ZnCd5O6 (P31m) by SevenNet-l3i5 (machine-learned potential) → formation energy from the elements -1.1 eV atom⁻¹
alpha-quartz germanium(IV) oxide (P3$_{1}$21) by SevenNet-0 (machine-learned potential) → formation energy from the elements -1.7 eV atom⁻¹ [observed: formation enthalpy = -551 kJ/mol, or -1.904 eV/atom (hexagonal, 298 K)]
NbP (niobium monophosphide) (I4$_{1}$md) by r2SCAN (remark: doubtful: it includes the strain energy of another functional's geometry) → formation energy from the elements -1.1 eV atom⁻¹
Tl4C2TeS (R3m) by PET-MAD-S 1.6 (machine-learned potential) → formation energy from the elements 0.7 eV atom⁻¹
tin lead sulfide (Sn$_{3}$PbS$_{4}$) (Pm$\bar{3}$m) by r2SCAN → formation energy from the elements -0.5 eV atom⁻¹
Ti2CN (R-3m) by LDA → formation energy from the elements -1.6 eV atom⁻¹
Ba$_{4}$Zn$_{2}$AsPBi$_{2}$ (Cm) by PET-OMat-S (machine-learned potential) → formation energy from the elements -0.8 eV atom⁻¹
indium aluminum gallium nitride (In$_{3}$AlGa$_{2}$N$_{6}$) (Cm) by PBEsol+D3 → formation energy from the elements -0.6 eV atom⁻¹